DFT results

Mo4S4Se3Te [P3m1] / DFT-PBEsol / computed gap between the highest occupied and lowest unoccupied levels 0.000 eV
γ-nickel, Zn(Ni), site fraction 1/27 / PET-OMat-S (machine-learned potential) / substitutional energy -0.40 eV
(11-20) PbSnSeTe surface [R3m], t_film = 4.5 Å / HSE06@PBE / ionisation energy 5.00 eV
(001) rock-salt yttrium bismuthide surface [Fm-3m], t_film = 9.5 Å / DFT-PBEsol (remark: doubtful: it includes the strain energy of another functional's geometry) / specific surface energy 0.60 J/m²
PtPdSi [I-4m2], neutral v(Pd), simulation box of 24 atoms / DFT (r2SCAN) / average DOS within approximately ±0.4 eV of the Fermi level 0.383 states/eV per atom
(11-20) MgCdTe2 surface [R3m], t_film = 4.6 Å / hybrid DFT (HSE06) / computed energy band gap 3.13 eV
(11-20) AuAg surface [P-6m2], t_film = 7.3 Å / DFT-PBE / specific surface energy 0.89 J/m²
GeSi2O6 [C2], Al(Ge), Al doping level: 25% / DFT-PBEsol / computed widest band gap in the vicinity of the Fermi level 4.362 eV / computed gap between the highest occupied and lowest unoccupied levels 0.000 eV
bismuth telluride (Bi2Te3), 2D sheet / hybrid DFT (HSE06) / computed widest band gap in the vicinity of the Fermi level 1.441 eV / computed gap between the highest occupied and lowest unoccupied levels 1.441 eV
HfVO4 [Cmmm], (010) surface, 9.9 Å film / DFT-PBEsol / E_vac − EF 4.90 eV
WTiC2 [R-3m], neutral W-on-Ti antisite, 28-atom cell / DFT-PBE / average nearest-neighbor outward relaxation at the defect site 0.005 Å / greatest distance moved by any host atom 0.035 Å
(11-20) GaAlN2 surface [R-3m], t_film = 5.8 Å / DFT-PBE (remark: doubtful: it includes the strain energy of another functional's geometry) / specific surface energy 2.14 J/m²